Calculated properties

B₃AlSb₄ in Amm2, #38; PBEsol (remark: without LO-TO splitting); highest zone-center phonon frequency 576 cm-1
Ni₂AuAgSb₄ in P2/m, #10; PET-OMat-S (machine-learned potential) (remark: without LO-TO splitting); highest zone-center phonon frequency 202 cm-1
In4GaPSb4 in R3m; PET-OMat-S (machine-learned potential) (remark: without LO-TO splitting); highest zone-center phonon frequency 284 cm-1
C₅H₁₃Cl₃N₂Mg in P2₁, #4; SevenNet-0+D3(BJ) (machine-learned potential) (remark: without LO-TO splitting); highest zone-center phonon frequency 3215 cm-1